Calculated properties

Calculations on WCd7Zn8Si16P32 in #82 with r2SCAN meta-GGA yield a V/N of 20.0 Å3/atom.
With r2SCAN meta-GGA, we obtain for Ca2MgPt2 in #71 a V/N of 21.9 Å3/atom.
With r2SCAN+rVV10, we obtain for CuGeAsTe in #31 a V/N of 24.0 Å3/atom.
Calculations on Ba8Cr7SbF40 in #1 with r2SCAN+U yield a V/N of 14.3 Å3/atom.
With r2SCAN meta-GGA, we obtain for Ca2HgN2 in #139 a V/N of 17.1 Å3/atom.
With r2SCAN meta-GGA, we obtain for Li2Mg3Ga8O16 in #6 (spin polarisation off) a V/N of 9.9 Å3/atom.
With r2SCANh, we obtain for Sr3MgZr4(AsO4)8 in Cm a V/N of 14.5 Å3/atom.
With r2SCAN+rVV10, we obtain for InGe6Te8 in R-3 a V/N of 30.5 Å3/atom.